Within r2SCAN, OsP3 [P-1] is found to have an energy of formation of -0.54 eV/atom. Pr2Mo2O7 [I4_1/a] was studied in r2SCAN+U, where its energy of formation equals -2.86 eV/atom. Within PBE, L12 Fe3Pt [Pm-3m] (without spin polarization) is found to have an energy of formation of 0.12 eV/atom. TlRu(SO4)2 [C2/m] was studied in HSE06, where its energy of formation equals -1.27 eV/atom. lithium manganese silicate [Cc] was studied in r2SCAN+U, where its energy of formation equals -2.59 eV/atom. Within r2SCANh, ordered PbZr0.5Ti0.5O3 [P4mm] is found to have an energy of formation of -2.63 eV/atom. Within PBE, Co4As9Te3 [R3] is found to have an energy of formation of -0.17 eV/atom. Within r2SCAN, Sr2La2Fe4O11 [P4/mmm] is found to have an energy of formation of -2.56 eV/atom.